At the r2SCAN+rVV10 level, a-Si0.61La0.39O1.8 (remark: a learned potential made the glass) shows a mean Born charge (La) of 4.01 e, a mean Born charge (O) of -1.96 e and a mean Born charge (Si) of 3.24 e.
According to r2SCAN+rVV10, amorphous Si50B45P5 oxide (remark: a learned potential made the glass; the cells have voids) has a mean Born charge (B) of 2.21 e, a mean Born charge (O) of -1.54 e, a mean Born charge (P) of 3.32 e and a mean Born charge (Si) of 3.22 e.
At the r2SCAN+rVV10 level, a-As0.28Sb0.08Te0.4Se0.24 (remark: a learned potential made the glass) shows a mean Born charge (As) of 1.35 e, a mean Born charge (Sb) of 3.10 e, a mean Born charge (Se) of -1.64 e and a mean Born charge (Te) of -0.60 e.
At the r2SCAN+rVV10 level, a-As0.31Te0.5Se0.19 (remark: a learned potential made the glass) shows a mean Born charge (As) of 1.31 e, a mean Born charge (Se) of -1.44 e and a mean Born charge (Te) of -0.24 e.
According to r2SCAN+rVV10, amorphous B70P30 oxide (remark: a learned potential made the glass) has a mean Born charge (B) of 2.42 e, a mean Born charge (O) of -1.53 e and a mean Born charge (P) of 3.52 e.
According to r2SCAN+rVV10, a-Sb0.4Te0.26Se0.34 (remark: a learned potential made the glass) has a mean Born charge (Sb) of 3.42 e, a mean Born charge (Se) of -2.56 e and a mean Born charge (Te) of -2.08 e.
At the r2SCAN+rVV10 level, a-B0.58Si0.27Al0.15O1.64 (remark: a learned potential made the glass) shows a mean Born charge (Al) of 2.73 e, a mean Born charge (B) of 2.22 e, a mean Born charge (O) of -1.57 e and a mean Born charge (Si) of 3.24 e.
According to r2SCAN+rVV10, a-La0.72Sr0.28O1.36 (remark: a learned potential made the glass) has a mean Born charge (La) of 3.92 e, a mean Born charge (O) of -2.58 e and a mean Born charge (Sr) of 2.44 e.
According to r2SCAN+rVV10, a-Ge0.47Te0.25Se0.28 (remark: a learned potential made the glass) has a mean Born charge (Ge) of 2.19 e, a mean Born charge (Se) of -2.11 e and a mean Born charge (Te) of -1.76 e.
According to r2SCAN+rVV10, amorphous silicon-nitrogen-hydrogen (40 at.% Si, 35 at.% N and 25 at.% H, ρ = 2.355 g/cm³) (remark: a learned potential made the glass) has a mean Born charge (H) of -0.46 e, a mean Born charge (N) of -2.57 e and a mean Born charge (Si) of 2.52 e.
According to r2SCAN+rVV10, a-Al0.66Hf0.24Y0.1O1.62 (remark: a learned potential made the glass) has a mean Born charge (Al) of 2.82 e, a mean Born charge (Hf) of 4.56 e, a mean Born charge (O) of -2.05 e and a mean Born charge (Y) of 3.70 e.
At the r2SCAN+rVV10 level, a-Si0.74B0.21Zr0.05O1.9 (remark: a learned potential made the glass; the cells have voids) shows a mean Born charge (B) of 2.26 e, a mean Born charge (O) of -1.64 e, a mean Born charge (Si) of 3.26 e and a mean Born charge (Zr) of 4.03 e.
At the r2SCAN+rVV10 level, a-S-Ge-Te (30 at.% Ge and 20 at.% Te, balance S) (remark: a learned potential made the glass) shows a mean Born charge (Ge) of 2.57 e, a mean Born charge (S) of -1.48 e and a mean Born charge (Te) of -0.16 e.
According to r2SCAN+rVV10, a-Bi0.65Ta0.22W0.13O1.92 (remark: a learned potential made the glass) has a mean Born charge (Bi) of 4.24 e, a mean Born charge (O) of -2.48 e, a mean Born charge (Ta) of 5.94 e and a mean Born charge (W) of 5.42 e.
According to r2SCAN+rVV10, amorphous Hf60Mg23Ti12Si5 oxide (remark: a learned potential made the glass) has a mean Born charge (Hf) of 4.95 e, a mean Born charge (Mg) of 2.20 e, a mean Born charge (O) of -2.36 e, a mean Born charge (Si) of 3.37 e and a mean Born charge (Ti) of 4.52 e.
According to r2SCAN+rVV10, a-Si0.5K0.3P0.2O1.65 (remark: a learned potential made the glass) has a mean Born charge (K) of 1.18 e, a mean Born charge (O) of -1.54 e, a mean Born charge (P) of 3.22 e and a mean Born charge (Si) of 3.08 e.
At the r2SCAN+rVV10 level, amorphous silicon aluminum calcium oxynitride (Al/(Si+Al+Ca) = 0.27, Ca/(Si+Al+Ca) = 0.09, N/(N+O) = 0.23) (remark: a learned potential made the glass) shows a mean Born charge (Al) of 2.71 e, a mean Born charge (Ca) of 2.38 e, a mean Born charge (N) of -2.08 e, a mean Born charge (O) of -1.79 e and a mean Born charge (Si) of 3.14 e.
At the r2SCAN+rVV10 level, amorphous silicon-boron-nitrogen-hydrogen (22 at.% Si, 27 at.% B, 27 at.% N and 24 at.% H, ρ = 2.616 g/cm³) (remark: a learned potential made the glass; the glass is under strong stress) shows a mean Born charge (B) of 0.67 e, a mean Born charge (H) of -0.30 e, a mean Born charge (N) of -2.57 e and a mean Born charge (Si) of 2.60 e.
At the r2SCAN+rVV10 level, amorphous As11Ge5Se84 (remark: a learned potential made the glass) shows a mean Born charge (As) of 1.71 e, a mean Born charge (Ge) of 2.43 e and a mean Born charge (Se) of -0.36 e.
At the r2SCAN+rVV10 level, amorphous As23Ge5Se72 (remark: a learned potential made the glass) shows a mean Born charge (As) of 1.70 e, a mean Born charge (Ge) of 2.45 e and a mean Born charge (Se) of -0.71 e.
At the r2SCAN+rVV10 level, a-Zr0.7La0.3O1.85 (remark: a learned potential made the glass) shows a mean Born charge (La) of 4.29 e, a mean Born charge (O) of -2.62 e and a mean Born charge (Zr) of 5.08 e.
At the r2SCAN+rVV10 level, a-Hf0.91Si0.09Ox (remark: a learned potential made the glass) shows a mean Born charge (Hf) of 4.98 e, a mean Born charge (O) of -2.43 e and a mean Born charge (Si) of 3.60 e.
At the r2SCAN+rVV10 level, a-Si0.54K0.3B0.08Na0.08O1.39 (remark: a learned potential made the glass) shows a mean Born charge (B) of 1.75 e, a mean Born charge (K) of 1.16 e, a mean Born charge (Na) of 1.05 e, a mean Born charge (O) of -1.56 e and a mean Born charge (Si) of 2.98 e.
According to r2SCAN+rVV10, a-As0.05Te0.25Se0.7 (remark: a learned potential made the glass) has a mean Born charge (As) of 1.67 e, a mean Born charge (Se) of -0.44 e and a mean Born charge (Te) of 0.87 e.